| Crystal | Space group | Theory | Net moment [μB per atom] |
|---|---|---|---|
| Eu2VI6 | R-3 | DFT (PBE) | 1.9 |